Simulation summary

Formula; Space group; Case; Theory; Result
hexagonal Ta2Fe3Co; P63/mmc; -; DFT-PBEsol; "density of states within about 0.4 eV of the Fermi level 1.246 states/eV per atom; spin polarisation near the Fermi level 5.64 %; shear modulus (Hill average) 116.1 GPa; Young's modulus (Hill average) 302.0 GPa; elastic constant C11 445.4 GPa; elastic constant C12 184.8 GPa"
orthorhombic Ba2Zn4Ga3Ge; C222; Hg substituting for Ga (5-fold site), 1 out of 9; optB88-vdW; density of states within about 0.4 eV of the Fermi level 0.449 states/eV per atom